Within PBEsol+DMFT, Mn2NiSn (F-43m) (remark: not the ground state) is found to have a largest lasting moment of a d shell in the paramagnet of 3.632 μB and a largest instantaneous moment of a d shell of 3.763 μB.
Within PBEsol+DMFT, Ni5AsTe2 (I4/mmm) is found to have a largest lasting moment of a d shell in the paramagnet of 0.094 μB, a largest instantaneous moment of a d shell of 0.993 μB and a mass enhancement of the quasiparticles of 1.390.
Ca2MnO3 (Immm) was studied in PBEsol+DMFT, where its largest lasting moment of a d shell in the paramagnet equals 4.863 μB and its largest instantaneous moment of a d shell equals 4.877 μB.
CrMn2Ru (Fm-3m) (on the lattice of CrMn2Ni) was studied in PBEsol+DMFT (remark: doubtful: a control may not isolate what it is meant to, or may not be quite as described), where its largest lasting moment of a d shell in the paramagnet equals 2.783 μB and its largest instantaneous moment of a d shell equals 3.186 μB.
HfVS4 (P2/m) was studied in PBEsol+DMFT, where its largest lasting moment of a d shell in the paramagnet equals 0.948 μB, its largest instantaneous moment of a d shell equals 1.916 μB and its mass enhancement of the quasiparticles equals 1.814.
Within PBEsol+DMFT, BaFe2C2 (I4/mmm) is found to have a largest lasting moment of a d shell in the paramagnet of 0.211 μB, a largest instantaneous moment of a d shell of 1.705 μB and a mass enhancement of the quasiparticles of 1.290.
Within PBEsol+DMFT, Ta2WMoP4 (P-6m2) is found to have a largest lasting moment of a d shell in the paramagnet of 0.092 μB, a largest instantaneous moment of a d shell of 1.736 μB and a mass enhancement of the quasiparticles of 1.032.
Co2In3 (P-3m1) was studied in PBEsol+DMFT, where its largest lasting moment of a d shell in the paramagnet equals 0.406 μB, its largest instantaneous moment of a d shell equals 1.432 μB and its mass enhancement of the quasiparticles equals 1.675.
CoIrAg (I4mm) (on the lattice of CoNiAg) was studied in PBEsol+DMFT, where its largest lasting moment of a d shell in the paramagnet equals 0.577 μB, its largest instantaneous moment of a d shell equals 1.567 μB and its mass enhancement of the quasiparticles equals 1.537.
Gd2MnFe2 (Immm) (at 5 GPa) was studied in PBEsol+DMFT, where its largest lasting moment of a d shell in the paramagnet equals 0.619 μB, its largest instantaneous moment of a d shell equals 2.149 μB and its mass enhancement of the quasiparticles equals 1.683.
TiGaSi (Cmcm) (+2.4% biaxial strain in the (001) plane) was studied in PBEsol+DMFT, where its largest lasting moment of a d shell in the paramagnet equals 0.138 μB, its largest instantaneous moment of a d shell equals 1.638 μB and its mass enhancement of the quasiparticles equals 1.132.
Within PBEsol+DMFT, Mn2Pb (P63/mmc) is found to have a largest lasting moment of a d shell in the paramagnet of 3.509 μB and a largest instantaneous moment of a d shell of 3.656 μB.